According to harmonic transition-state theory on r2SCAN+rVV10//rev-vdW-DF2, SiI2CH2CHCH2_ads → SiICH2CHCH2_ads + I_ads on silicon-terminated CoSi2(111) (remark: the same calculation in rev-vdW-DF2 missed its lab check on barriers) has a log10 k_f(200 °C) in s⁻¹ of 10.5, a log10 k_f(300 °C) in s⁻¹ of 10.9, a log10 k_f(400 °C) in s⁻¹ of 11.1 and a lg(k_rev/s⁻¹) at 300 °C, site-normalised, unit coverages of 7.7.
According to harmonic transition-state theory on r2SCAN+rVV10//rev-vdW-DF2, the elementary step CH3* → CH2* + H* at the Al/Rh-terminated (110) surface of RhAl (remark: the same calculation in rev-vdW-DF2 missed its lab check on barriers) has a log10 k_f(200 °C) in s⁻¹ of 6.5, a log10 k_f(300 °C) in s⁻¹ of 7.6, a log10 k_f(400 °C) in s⁻¹ of 8.4 and a lg(k_rev/s⁻¹) at 300 °C, site-normalised, unit coverages of 9.4.